1. hexagonal Al2CuAgO4 (P-6m2, hexagonal), hole transport: r2SCAN with spin–orbit coupling (remark: The undoped crystal's own electrons and holes change the coefficient by 10 μV/K or more up to 10¹⁸ per cm³ at 900 K, and the second set's often at heavier doping and lower temperature too. Those values hang on the gap, and on giving electrons and holes the same relaxation time. r2SCAN usually makes a gap too narrow. HSE06 gives these bands a gap of 2.34 eV) Seebeck coefficient at 300 K (doping 1e+18 per cm³) 814 μV/K, Seebeck coefficient at 300 K (doping 1e+19 per cm³) 615 μV/K, Seebeck coefficient at 300 K (doping 1e+20 per cm³) 416 μV/K, Seebeck coefficient at 300 K (doping 1e+21 per cm³) 210 μV/K
2. half-Heusler AlLiGe, hole transport: HSE06 with spin–orbit coupling Seebeck coefficient at 300 K (doping 1e+18 per cm³) 420 μV/K, Seebeck coefficient at 300 K (doping 1e+19 per cm³) 236 μV/K, Seebeck coefficient at 300 K (doping 1e+20 per cm³) 102 μV/K, Seebeck coefficient at 300 K (doping 1e+21 per cm³) 29 μV/K
3. monoclinic ZrHf2Mg3N6 (C2/m, monoclinic), electrons as charge carriers: HSE06 with spin–orbit coupling Seebeck coefficient at 300 K (doping 1e+18 per cm³) -486 μV/K, Seebeck coefficient at 300 K (doping 1e+19 per cm³) -290 μV/K, Seebeck coefficient at 300 K (doping 1e+20 per cm³) -118 μV/K, Seebeck coefficient at 300 K (doping 1e+21 per cm³) -30 μV/K
4. Sc3AlO6 (R-3), electrons: r2SCAN with spin–orbit coupling Seebeck coefficient at 300 K (doping 1e+18 per cm³) -662 μV/K, Seebeck coefficient at 300 K (doping 1e+19 per cm³) -464 μV/K, Seebeck coefficient at 300 K (doping 1e+20 per cm³) -274 μV/K, Seebeck coefficient at 300 K (doping 1e+21 per cm³) -134 μV/K